diamond cubic silicon, substitutional S dopant next to an interstitial F atom, charge 0, spin 1/2, about Cs symmetry, nucleus: Si with 1 F at 1.62 Å and 3 Si at 2.32 to 2.33 Å, 4.42 Å from the atom with the most spin; DD-PBE0 on HSE06 geometries (remark: probably depends on the cell's size; sensitive to the k-mesh); net unpaired spin inside the atomic Voronoi polyhedron: 0.021 electrons
BiSbTe₃ (P2/m), Ag at the Sb position, atomically ordered alloy, each species in equilibrium with its pure elemental phase; rev-vdW-DF2 with HSE06 band edges (remark: an unsure finite-size correction; not checked against measurements); defect formation energy E^f for a mid-gap Fermi level: 0.43 eV; defect charge state q (EF at midgap): -2 e